At the PET-OMat-S (machine-learned potential) level, tetragonal AgSrGe₃ (I4mm, No. 107) shows a frequency of the lowest Γ-point optical mode (negative values denote imaginary frequencies) of 66.49 cm^-1.
At the PET-OMat-S (machine-learned potential) level, rhombohedral V₃C₂ (R-3c, No. 167) shows a frequency of the lowest Γ-point optical mode (negative values denote imaginary frequencies) of 179.7 cm^-1.
At the PBEsol level, tetragonal BiAlNi₂Ti₂ (I-42d, No. 122) shows a frequency of the lowest Γ-point optical mode (negative values denote imaginary frequencies) of 87.79 cm^-1.
According to PBEsol, rhombohedral Ag₂Pt₃ (R-3m, No. 166) has a frequency of the lowest Γ-point optical mode (negative values denote imaginary frequencies) of 37.61 cm^-1.
At the PBEsol level, BeCd3S2Te2 (R3m) shows a frequency of the lowest Γ-point optical mode (negative values denote imaginary frequencies) of 23.28 cm^-1.
According to SevenNet-l3i5 (machine-learned potential), orthorhombic Ga₄InSb₅ (Imm2, No. 44) has a frequency of the lowest Γ-point optical mode (negative values denote imaginary frequencies) of 36.43 cm^-1.
According to PBEsol, hexagonal LuRbO₂ (P6₃/mmc, No. 194) has a frequency of the lowest Γ-point optical mode (negative values denote imaginary frequencies) of 40.11 cm^-1, a ⟨ε_∞⟩ of 3.913, a zero-frequency electronic refractive index (directional average) of 1.978 and an extraordinary minus ordinary refractive index of -0.101.
At the EAM (force field) level, orthorhombic PtMo₂Ti₃ (Cmmm, No. 65) shows a frequency of the lowest Γ-point optical mode (negative values denote imaginary frequencies) of 66.03 cm^-1.
According to PBEsol, Be4CdTe5 (I-4m2) has a frequency of the lowest Γ-point optical mode (negative values denote imaginary frequencies) of 39.69 cm^-1.
At the r2SCAN level, hexagonal Co₃RuLa₂ (P6₃/mmc, No. 194) shows a frequency of the lowest Γ-point optical mode (negative values denote imaginary frequencies) of 54.60 cm^-1.
At the MACE-MPA-0 (machine-learned potential) level, tetragonal CuAg₉ (P4/m, No. 83) shows a frequency of the lowest Γ-point optical mode (negative values denote imaginary frequencies) of 70.18 cm^-1.
At the PBEsol level, tetragonal SnZr₂ (I4/mmm, No. 139) shows a frequency of the lowest Γ-point optical mode (negative values denote imaginary frequencies) of 158.4 cm^-1.
According to r2SCAN, Ti2MnFe (P4/mmm) (remark: doubtful) has a frequency of the lowest Γ-point optical mode (negative values denote imaginary frequencies) of 172.3 cm^-1.
According to PBEsol, tetragonal CoCr₂B₂ (P4/mbm, No. 127) has a frequency of the lowest Γ-point optical mode (negative values denote imaginary frequencies) of 212.9 cm^-1.
According to EAM (force field), TiTa2Mo (Immm) has a frequency of the lowest Γ-point optical mode (negative values denote imaginary frequencies) of 99.67 cm^-1.
At the PBEsol level, orthorhombic CuY₂Mg₂ (Ibam, No. 72) shows a frequency of the lowest Γ-point optical mode (negative values denote imaginary frequencies) of 65.69 cm^-1.
According to EAM (force field), FePt2Au (P4/mmm) (remark: doubtful: it relaxed to a cell whose proportions differ from the given one's by over 8%) has a frequency of the lowest Γ-point optical mode (negative values denote imaginary frequencies) of 75.37 cm^-1.
According to PET-OMAD-S (machine-learned potential), Ba2AgCu (P21/m) has a frequency of the lowest Γ-point optical mode (negative values denote imaginary frequencies) of 48.26 cm^-1.
According to PET-OMat-S (machine-learned potential), orthorhombic Ni₂PtB (Cmcm, No. 63) has a frequency of the lowest Γ-point optical mode (negative values denote imaginary frequencies) of 79.08 cm^-1.
According to PBEsol, tetragonal NiPtRhW (I-4m2, No. 119) has a frequency of the lowest Γ-point optical mode (negative values denote imaginary frequencies) of 134.7 cm^-1.
At the PBEsol level, hexagonal AgGdSi (P-62m, No. 189) shows a frequency of the lowest Γ-point optical mode (negative values denote imaginary frequencies) of 89.17 cm^-1.
According to PET-OMat-S (machine-learned potential), orthorhombic Ga₄Y (Imma, No. 74) has a frequency of the lowest Γ-point optical mode (negative values denote imaginary frequencies) of 57.37 cm^-1.
According to PBEsol, rhombohedral Pd₂PtGe₄ (R-3m, No. 166) has a frequency of the lowest Γ-point optical mode (negative values denote imaginary frequencies) of 36.07 cm^-1.
According to PBEsol, tetragonal Cu₄MnS₅ (I-4, No. 82) has a frequency of the lowest Γ-point optical mode (negative values denote imaginary frequencies) of 71.79 cm^-1.
At the EAM (force field) level, tetragonal Cu₂Ag₂Co₃ (I4mm, No. 107) shows a frequency of the lowest Γ-point optical mode (negative values denote imaginary frequencies) of 60.85 cm^-1.
At the PBEsol level, tetragonal Co₃Fe₄ (I4/mmm, No. 139) shows a frequency of the lowest Γ-point optical mode (negative values denote imaginary frequencies) of 131.0 cm^-1.
At the rVV10 level, In3GaSe3S (Pmc21) shows a frequency of the lowest Γ-point optical mode (negative values denote imaginary frequencies) of 16.57 cm^-1.
At the PET-OMat-S (machine-learned potential) level, hexagonal Fe₃VTa₂ (P6₃/mmc, No. 194) shows a frequency of the lowest Γ-point optical mode (negative values denote imaginary frequencies) of 62.66 cm^-1.
At the PET-OMat-S (machine-learned potential) level, orthorhombic Al₈Cu₂Co₃ (Cmmm, No. 65) shows a frequency of the lowest Γ-point optical mode (negative values denote imaginary frequencies) of 85.08 cm^-1.
At the PBEsol level, trigonal Pd₂IrTe₆ (P-31m, No. 162) shows a frequency of the lowest Γ-point optical mode (negative values denote imaginary frequencies) of 81.66 cm^-1.
At the SevenNet-0 (machine-learned potential) level, cubic CuNiHfMg (F-43m, No. 216) shows a frequency of the lowest Γ-point optical mode (negative values denote imaginary frequencies) of 108.4 cm^-1.
According to PET-MAD-S 1.6 (machine-learned potential), LaRhAsF (P4/nmm) has a frequency of the lowest Γ-point optical mode (negative values denote imaginary frequencies) of 80.32 cm^-1.